Calculated properties

| Compound | Case | Theory | Remark | Net spin on the atom (in its Voronoi cell) [electrons] |
|---|---|---|---|---|
| α-quartz silicon dioxide | complex formed by a carbon atom occupying an oxygen lattice site and a carbon atom occupying an oxygen lattice site, charge +1, spin 1/2, about C1 symmetry, nucleus: Si with 3 O at 1.59 to 1.60 Å and 1 C at 1.88 Å, 3.08 Å from the atom with the most spin | DD-PBE0 on HSE06 geometries | this charge is never the stable one | 0.042 |